DFT results

TiCoNi4Al4 (Cm), (010) surface, 6.1 Å film
functional: r2SCAN+rVV10
surface energy γ: 2.11 J/m²

tetragonal Ni<sub>4</sub>Pd<sub>3</sub>Fe<sub>4</sub>Mn<sub>3</sub> (P4mm)
functional: PET-OMat-S (machine-learned potential)
Hill-averaged shear modulus G<sub>H</sub>: 74.83 GPa
Young's modulus E in the Hill approximation: 195.4 GPa
elastic modulus C<sub>11</sub>: 276.9 GPa
elastic modulus C<sub>12</sub>: 58.77 GPa
elastic modulus C<sub>13</sub>: 146.5 GPa
elastic modulus C<sub>33</sub>: 274.0 GPa

monoclinic Al<sub>3</sub>Y<sub>2</sub>Si<sub>2</sub> (100) surface (C2/m), film thickness 5.0 Å
functional: DFT-HSE06
remark: doubtful
D(E) averaged from about 0.2 eV below to about 0.2 eV above E<sub>F</sub>: 0.353 states/eV per atom

tetragonal Cu<sub>2</sub>Ca<sub>3</sub>O<sub>4</sub>Br<sub>2</sub> (I4/mmm), atomically thin sheet, 1L
functional: rVV10
remark: doubtful
work function: 5.95 eV

trigonal Zn<sub>2</sub>MgSe<sub>2</sub>Te (P3m1), substitutional P impurity at the Se site (P<sub>Se</sub>) (site 4 of 4), site fraction 1/12
functional: SOGGA
calculated widest DOS gap near the Fermi level E<sub>F</sub>: 0.729 eV
calculated energy gap between occupied and unoccupied states: 0.000 eV

monoclinic In<sub>6</sub>N<sub>2</sub>P<sub>3</sub>As (Cm), neutral missing P atom (v<sub>P</sub>) (site 1 of 2), vs. pure elements, 36 atoms/cell
functional: r2SCAN+D3(BJ)-ATM
E<sub>form</sub>: 1.91 eV

rhombohedral WTa<sub>2</sub>B<sub>6</sub> (R-3m)
functional: MACE-MPA-0 (machine-learned potential)
bulk modulus K: 254 GPa

trigonal GaHgTeI (P3m1), atomically thin sheet, 1L
functional: mBEEF
remark: doubtful: it includes the strain energy of another functional's geometry
ΔH<sub>f</sub>: -0.38 eV per atom

orthorhombic Pt<sub>5</sub>RhY<sub>2</sub> (Pbam), neutral H interstitial defect (H<sub>i</sub>), supercell size: 32 atoms
functional: N12
D(E) averaged from about 0.4 eV below to about 0.4 eV above E<sub>F</sub>: 0.758 states/eV per atom

Ra2YMoO6 (Fm-3m), (110) surface, 6.0 Å film
functional: DFT-HSE06
remark: doubtful: it includes the strain energy of another functional's geometry
surface energy γ: 1.09 J/m²

Y2Co2Zn (Immm), Pt substituting for Co, 1 in 12
functional: r2SCAN+rVV10
D(E) averaged from about 0.4 eV below to about 0.4 eV above E<sub>F</sub>: 0.711 states/eV per atom
spin polarization near the Fermi level: -22.11 %
total magnetic moment per cell: 6.238 μB
highest spin magnetic moment among all atomic sites: 1.341 μB

tetragonal MoW<sub>2</sub>Ge<sub>2</sub>Si<sub>4</sub> (110) surface (I4mm), film thickness 4.6 Å
functional: DFT-PBEsol
work function: 4.55 eV

BaAgSbSe3 (P21/m), (001) surface, 9.0 Å film
functional: DFT-PBEsol
E<sub>vac</sub> − E<sub>CBM</sub>: 4.05 eV

cubic RhRuNbSc (110) surface (F-43m), film thickness 11.2 Å
functional: r2SCAN+D3(BJ)-ATM
D(E) averaged from about 0.2 eV below to about 0.2 eV above E<sub>F</sub>: 0.635 states/eV per atom

Al<sub>3</sub>Ti<sub>4</sub>, slab cut parallel to the (0001) plane, thickness of about 11 Å, with substitution of the outermost Al by Ga
functional: DFT-PBEsol
net spin moment: 0.06 μB per atom

ZrS<sub>2</sub>, substitutional Se impurity at the S site (Se<sub>S</sub>) in a sheet, with 5.56% selenium
functional: DFT-PBEsol
E<sub>vac</sub> − E<sub>CBM</sub>: 5.33 eV

cubic Zn<sub>2</sub>Ta<sub>3</sub>N (P4<sub>1</sub>32), substitutional P impurity at the N site (P<sub>N</sub>), site fraction 1/4
functional: DFT-r2SCAN
cell parameter a: 7.063 Å
mean dopant-site bond length (CN = 6): 2.361 Å
per-atom volume change ΔV/V<sub>0</sub>: 4.886 %

orthorhombic Pb<sub>4</sub>SeTe<sub>2</sub>S (Cmmm)
functional: GFN1-xTB (tight binding)
Hill-averaged shear modulus G<sub>H</sub>: 46.85 GPa
Young's modulus E in the Hill approximation: 121.2 GPa
ω<sub>max</sub>(Γ) of the simulation cell: 205.4 cm^-1
ν<sub>VRH</sub>: 0.294
longitudinal wave speed c<sub>L</sub> in a polycrystal: 4.229 km/s
v<sub>t</sub> (polycrystal): 2.286 km/s

monoclinic BaGeAs<sub>2</sub>O<sub>8</sub> (C2/m), neutral Ge self-interstitial (Ge<sub>i</sub>), vs. pure elements, 36 atoms/cell
functional: MACE-MPA-0 (machine-learned potential)
E<sub>form</sub>: 0.58 eV

orthorhombic MoTaS<sub>3</sub>Te (Imm2), neutral antisite Mo on the Te sublattice (Mo<sub>Te</sub>), supercell size: 24 atoms
functional: HISS
remark: doubtful: the cell, or its vacuum, may be too small for this result
D(E) averaged from about 0.4 eV below to about 0.4 eV above E<sub>F</sub>: 0.140 states/eV per atom

Hf5Pd3 (P4/mmm), (110) surface, 11.4 Å film
functional: DFT-PBEsol
work function: 3.90 eV

trigonal TaHfSi<sub>2</sub>C<sub>4</sub> (11-20) surface (P3m1), film thickness 8.1 Å
functional: r2SCAN+SOC
remark: doubtful: it includes the strain energy of another functional's geometry
surface energy γ: 1.74 J/m²

Hf3Si2 (P4/mbm), neutral Hf vacancy (6-fold site), 30-atom cell, Hf-rich
functional: PET-OMat-S (machine-learned potential)
E<sub>form</sub>: 3.95 eV

tetragonal SnScBa (P4/nmm)
functional: EV93
calculated band-gap energy: 0.00 eV